Computed values

compound, symmetry, system, functional, result
GaAlB2N4, "R3m, No. 160", under biaxial strain of +1% in the (0001) plane, PET-MAD-S 1.6 (machine-learned potential), "total energy per atom referenced to zero strain 2.975 meV/atom; average in-plane normal stress (+ tensile, − compressive) 5.593 GPa"
wurtzite gallium phosphide, -, "under biaxial strain of +1.5% in the (10-10) plane, other dimensions fixed", PET-OMat-S (machine-learned potential), "total energy per atom referenced to zero strain 5.472 meV/atom; average in-plane normal stress (+ tensile, − compressive) 2.698 GPa"
InAl2P2As, "I-4m2, No. 119", under biaxial strain of -3% in the (110) plane, GGA-PBEsol, "total energy per atom referenced to zero strain 14.70 meV/atom; average in-plane normal stress (+ tensile, − compressive) -3.520 GPa"
Zn4As2IBr, "I-4, No. 82", under biaxial strain of +1.6% in the (100) plane, r²SCAN, "total energy per atom referenced to zero strain 2.053 meV/atom; average in-plane normal stress (+ tensile, − compressive) 0.772 GPa"
In2NP, "P3m1, No. 156", under biaxial strain of -1.5% in the (0001) plane, LDA, "total energy per atom referenced to zero strain 4.582 meV/atom; average in-plane normal stress (+ tensile, − compressive) -2.569 GPa"
TiNbRu3Ga, "Amm2, No. 38", +3% strain applied along the [001] axis, PET-OMat-S (machine-learned potential), total energy per atom referenced to zero strain 8.760 meV/atom; longitudinal stress in uniaxial tension (+) or compression (−) 6.301 GPa
magnesium metasilicate post-perovskite, -, "+2% uniaxial deformation along [010], cell otherwise fixed", GGA-PBEsol, total energy per atom referenced to zero strain 4.026 meV/atom; longitudinal stress in uniaxial tension (+) or compression (−) 7.781 GPa
ordered ZnSe0.8Te0.2, "I-4m2, No. 119", under biaxial strain of +2% in the (100) plane, PET-OMAD-S+D3(BJ) (machine-learned potential), "total energy per atom referenced to zero strain 6.499 meV/atom; average in-plane normal stress (+ tensile, − compressive) 2.267 GPa"
Mg2ZnO3, "I4/mmm, No. 139", +1.6% strain applied along the [001] axis, GGA-PBEsol, total energy per atom referenced to zero strain 1.376 meV/atom; longitudinal stress in uniaxial tension (+) or compression (−) 3.183 GPa
In2Al2P3As, "P-4m2, No. 115", "+3% uniaxial deformation along [110], cell otherwise fixed", GFN1-xTB (tight binding), total energy per atom referenced to zero strain 6.130 meV/atom; longitudinal stress in uniaxial tension (+) or compression (−) 2.699 GPa
SrCu2O2, "I4_1/amd, No. 141", +2% strain applied along the [001] axis, r²SCAN, total energy per atom referenced to zero strain 2.372 meV/atom; longitudinal stress in uniaxial tension (+) or compression (−) 2.575 GPa
RbKBr2F2, Cmcm, -1.5% biaxial strain in the (100) plane, r²SCAN, "total energy per atom referenced to zero strain 2.159 meV/atom; average in-plane normal stress (+ tensile, − compressive) -0.946 GPa"